First-principles data

## BaZr₂SnS₆ (Pmn2₁, No. 31)
DFT (r2SCAN) results
formation energy: -1.67 eV/atom

## TbAgS₂ (P4̄2₁m, No. 113)
DFT (r2SCAN) results
formation energy: -1.57 eV/atom

## Na3FeN2 (P42/mnm)
DFT (r2SCAN) results
formation energy: 0.04 eV/atom

## DyAlO₃ (dysprosium orthoaluminate) (P6₃cm, No. 185)
r2SCAN+rVV10 results
formation energy: -3.63 eV/atom
measured: DyAlO3 (perovskite, Pnma): formation enthalpy -1794.6 kJ/mol (298 K)

## Sr2Ag2ZrS5 (C2/m)
DFT (r2SCAN) results
formation energy: -1.56 eV/atom

## CsLaCo₂O₆ (Fm3̄m, No. 225)
DFT (r2SCAN) results
formation energy: -1.59 eV/atom

## RhPtAl₂ (P4/mmm, No. 123)
DFT (r2SCAN) results
formation energy: -1.08 eV/atom

## Ca₂YAs₂ (P3̄m1, No. 164)
DFT-PBE results
formation energy: -1.13 eV/atom

## Li5Fe3O8 (P1)
r2SCAN+U results
formation energy: -1.86 eV/atom

## TlYSe₂ (R3̄m, No. 166)
r2SCANh results
formation energy: -1.66 eV/atom

## KHfH₅ (P4/n, No. 85)
DFT-PBE results
formation energy: -0.33 eV/atom

## Rb2AgTaS4 (Fddd)
r2SCAN+rVV10 results
formation energy: -1.21 eV/atom

## BaAuTeF (Cmce, No. 64)
r2SCAN+rVV10 results
formation energy: -2.10 eV/atom

## CdSnSeBr₂ (Pnma, No. 62)
r2SCAN+rVV10 results
formation energy: -0.79 eV/atom

## TiVN₂ (F4̄3m, No. 216), non-spin-polarized
DFT (r2SCAN) results
formation energy: -1.57 eV/atom

## Tl₂Lu₃AsSe₄ (R3̄m, No. 166)
r2SCAN+rVV10 results
formation energy: -1.58 eV/atom

## AuInCl4 (P21/c)
DFT (r2SCAN) results
formation energy: -0.96 eV/atom

## BiPdAuO₄ (C2/c, No. 15)
DFT-PBE results
formation energy: -0.65 eV/atom

## Ca2YN2 (R3m)
DFT (r2SCAN) results
formation energy: -1.31 eV/atom

## AuRhO₂ (R3̄m, No. 166)
DFT (r2SCAN) results
formation energy: -0.66 eV/atom

## NaInF4 (P3)
DFT (r2SCAN) results
formation energy: -2.87 eV/atom

## Na₄NiO₄ (P4₂/nmc, No. 137)
DFT (r2SCAN) results
formation energy: -1.24 eV/atom

## LaNi₂Ge₂ (I4/mmm, No. 139)
DFT-PBE results
formation energy: -0.69 eV/atom

## GaCrSe₂ (R3̄m, No. 166)
DFT (r2SCAN) results
formation energy: -0.56 eV/atom